Simulation summary

According to LAK on r2SCAN geometries, an O atom (bonded to 1 Ga and 2 Zn; 2.74 Å from the defect) at interstitial H (charge -1; as a hydroxyl; nearest metals Ga at 2.4 Å, Zn at 2.5 Å, Ga at 2.5 Å, Zn at 2.7 Å and Zn at 2.8 Å) in amorphous InGaZnO4 (cooled at 3 K/ps) (remark: such values missed their lab check; a learned potential made the glass; it may ionize in a larger cell; metals trap two of the electrons, and in HSE06 such forms are almost never as stable as charge +1; includes a lasting rearrangement of the glass) has a C_Q(¹⁷O) of 4.53 MHz.